Calculated properties

rev-vdW-DF2 predicts that the elementary step Ni(PF₃)₄* + * → Ni(PF₃)₃* + PF₃* on Si-terminated NiSi₂(111) (remark: this method puts whole depositions too far uphill) has a reaction energy (each species adsorbed separately) of -0.12 eV.
RPBE//rev-vdW-DF2 predicts that the reaction SiC* → C* + Si* on Si-terminated tetragonal MoSi2(112) (remark: not checked against measurements; the surface itself rearranges) has a reaction energy (each species adsorbed separately) of 0.72 eV.
HSE06-D3(BJ)//r²SCAN+rVV10 gives the reaction Mo(CO)6 → Mo(CO)5* + CO at a full inhibitor layer of ethanol (bound by EtOH + OH* → C2H5O* + H2O; 5.4 per nm²), less one molecule per cell, on amorphous Al2O3 with 7.2 OH per nm² (1.11 nm² cell) (remark: not checked against measurements; one patch of a glass that a learned potential made; the separated products may be too high; the slab has a lower form) a reaction energy (from the separated reactants to the separated products) of 2.17 eV.
RPBE//rev-vdW-DF2 gives the reaction AlH2F* → AlHF* + H* on Mo(110) (remark: this method puts whole depositions too far uphill) a reaction energy (each species adsorbed separately) of -0.11 eV.
RPBE//rev-vdW-DF2 predicts that the elementary step CH₃NH* + * → CH₃* + NH* on Si-terminated CoSi₂(111) (remark: not checked against measurements) has a reaction energy (each species adsorbed separately) of 0.37 eV.
rev-vdW-DF2 on r²SCAN+rVV10 geometries predicts that the reaction Si-CH3 + H2S → Si-SH + CH4 of one molecule with one Si-CH3 bond in low-k organosilicate glass (SiCOH) with a 2:3 CH3:Si ratio (Si₂₇C₁₈O₄₅H₅₄ supercell) (at one 1.85 Å bond picked as typical, with the attacked Si bonded to 3 O and 1 C, and the leaving C to 3 H and 1 Si at angles of 108°, 112° and 113° to the bond) (remark: the same calculation in r2SCAN+rVV10 missed its lab check on reaction energies; the glass is a bond-switching model) has a reaction energy (from the free gas and the empty glass, with the by-product removed to the gas, negative if favourable) of -0.63 eV.
RPBE//rev-vdW-DF2 predicts that the reaction RhCp(CO)* → Rh(Cp)* + CO* on Rh(211) (remark: this method puts whole depositions too far uphill) has a reaction energy (each species adsorbed separately) of -0.25 eV.
HSE06-D3(BJ)//r²SCAN+rVV10 gives the etch step (*Si)SiF3 → *SiF + SiF2(g) (SiF2 leaving; once the site has reacted with 2 F2) on Si0.5Ge0.5(100)-(2×1), with one F on each dimer atom (at a site where one Si atom starts bonded to F at 1.56, F at 1.59, F at 1.60, Si at 2.34 Å, 1.22 nm² cell) (remark: r2SCAN+rVV10 missed its lab check on desorption; one random arrangement of the alloy) a reaction energy (to the separated products) of 2.52 eV.
r²SCAN+rVV10//rev-vdW-DF2 gives the reaction CH2CH* → C2H2* + H* on Ni(111) (remark: not checked against measurements) a reaction energy (each species adsorbed separately) of -0.66 eV.
optB88-vdW//rev-vdW-DF2 gives the reaction SiF2N(CH3)2* → N(CH3)2* + SiF2* on Ru/Si-terminated CsCl-type RuSi(110) (remark: not checked against measurements) a reaction energy (each species adsorbed separately) of 0.87 eV.
r²SCAN on r²SCAN+rVV10 geometries predicts that the reaction Si-N + H2 → Si-H + H-N of one molecule with one Si-N bond in hydrogenated amorphous silicon nitride (SiN:H) with 20% H (modelled as Si44N62H26) (at one 1.71 Å bond picked as typical, with the attacked Si bonded to 4 N, and the leaving N to 3 Si at angles of 111° and 131° to the bond) (remark: the same calculation in r2SCAN+rVV10 missed its lab check on reaction energies; the glass is a bond-switching model; the attacked bond doesn't fully break) has a reaction energy (from the free gas and the empty glass, negative if favourable) of 1.91 eV.
r²SCAN+rVV10//rev-vdW-DF2 predicts that the dissociation of adsorbed Mo(NH₃)Br into adsorbed Mo(NH₂)Br and H on Mo/N-terminated β-Mo₂N(001) (remark: this method puts whole depositions too far uphill; the program warned about an electronic state) has a reaction energy (each species adsorbed separately) of -0.96 eV.
optB88-vdW//rev-vdW-DF2 gives the conversion of NH₃* + O* to NH₂* + OH* on the Si termination of C49-TiSi₂(021) (cell axes a < c < b) (remark: not checked against measurements) a reaction energy (each species adsorbed separately) of -0.57 eV.
rev-vdW-DF2 gives CH₃CO(a) → CH₃C(a) + O(a) on the Ru(101̄5) facet (remark: not checked against measurements) a reaction energy (each species adsorbed separately) of -0.94 eV.
PBE0-D3(BJ) on r²SCAN+rVV10 geometries gives the reaction Si-OH + NH3 → Si-NH2 + H2O of one molecule with one Si-OH bond in amorphous SiO2 with one OH group to six Si (modelled as Si36O75H6) (at one 1.61 Å bond picked as typical, with the attacked Si bonded to 4 O, and the leaving O to 1 H and 1 Si at an angle of 123° to the bond) (remark: the same calculation in r2SCAN+rVV10 missed its lab check on reaction energies; the glass is a bond-switching model) a reaction energy (from the free gas and the empty glass, with the by-product removed to the gas, negative if favourable) of 0.41 eV.
optB88-vdW//rev-vdW-DF2 gives the reaction SiClI3* → SiI3* + Cl* on Co/Si-terminated CoSi(100) (remark: not checked against measurements; an adsorbate has partly split) a reaction energy (each species adsorbed separately) of -0.15 eV.
rev-vdW-DF2 predicts that the reaction CoCl2* + Zn* → CoCl* + ZnCl* on Co(0001) (remark: this method puts whole depositions too far uphill) has a reaction energy (each species adsorbed separately) of 0.36 eV.
optB88-vdW//r²SCAN+rVV10 gives the reaction Hf(MeCp)2Me(OMe) → C14H19HfO* + H* (by C-H scission; Hf(MeCp)2Me(OMe) = methoxo(methyl)bis(methylcyclopentadienyl)hafnium) at a full inhibitor layer of 3-hexyne (bound by hexyne → C6H9* + ½ H2; 3.4 per nm²), less one molecule per cell, on clean W(110) surface (1.48 nm² cell) (remark: not checked against measurements) a reaction energy (from the separated reactants to the adsorbed products) of -0.79 eV.
r²SCAN+rVV10 gives the reaction O-H* + MoOCl4 → O-MoOCl3* + HCl on amorphous Si₂N₂O substrate exposing 1.7 NH₂, 3.4 OH and 3.4 NH sites per square nanometer (1.18 nm² cell) (remark: not checked against measurements; its edge-sharing tetrahedra may be unusually reactive; one patch of a glass that a learned potential made; the slab has a lower form) a reaction energy (from the separated reactants to the separated products) of -0.47 eV.
r²SCAN+rVV10//rev-vdW-DF2 predicts that the reaction SiClN(CH3)2* → N(CH3)2* + SiCl* on Si-terminated Mo3Si(110) (remark: not checked against measurements) has a reaction energy (each species adsorbed separately) of 0.33 eV.
RPBE//rev-vdW-DF2 gives the reaction NO* → N* + O* on Ni/Si-terminated NiSi(010) (axes b < a < c) (remark: not checked against measurements) a reaction energy (each species adsorbed separately) of -2.95 eV.
r²SCAN+rVV10 gives the reaction CH3* + H* → CH4(g) (recombinative desorption) at two neighbouring top atoms (Ga-CH3 and Ga-H) on otherwise H-covered GaN(0001), strained by +1.5% in its plane (H on three top atoms in four, 1.08 nm² cell) (remark: not checked against measurements) a reaction energy (to the separated products) of 2.09 eV, a reaction energy (to the adsorbed products, before desorption) of 1.95 eV and a desorption energy of the gaseous product of 0.15 eV.
optB88-vdW//rev-vdW-DF2 predicts that the formation of adsorbed atomic Al and adsorbed N(CH₃)₃ from Al(N(CH₃)₃)* on Cu(111) (remark: this method puts whole depositions too far uphill) has a reaction energy (each species adsorbed separately) of 0.35 eV.
HSE06-D3(BJ)//r²SCAN+rVV10 gives the reaction [C4H10O3P]H* + MoCl5 → [C4H10O3P]MoCl4* + HCl at a full inhibitor layer of butylphosphonic acid (bound by BuPO3H2 + OH* → PC4H10O3* + H2O; 3.3 per nm²) on amorphous HfO2 with 6.7 OH per nm² (1.19 nm² cell) (remark: not checked against measurements; one patch of a glass that a learned potential made; the separated products may be too high) a reaction energy (from the separated reactants to the separated products) of 0.41 eV.